Compound & Functional & Remark & Result \\
\hline
bcc Nb (100)/PbFCl-type BaHCl (001) interface & r2SCAN+rVV10 & this method failed a lab check: work of separation & separation work 0.741 J/m2 \\
cubic CuI (110)/cubic InAs (110) interface & r2SCAN+rVV10 & - & separation work 0.867 J/m2; shortest distance across the interface 2.32 Å; interfacial dipole energy 0.0882 eV \\
I-42d CuInS2(101) on Pnma YCuS2(100) & r2SCAN+rVV10 & - & separation work 0.895 J/m2; shortest distance across the interface 2.47 Å; interfacial dipole energy 0.399 eV \\
Im-3m Nb(100) on R-3c InF3(11-20) & r2SCAN+rVV10 & this method failed a lab check: work of separation & separation work 2.84 J/m2 \\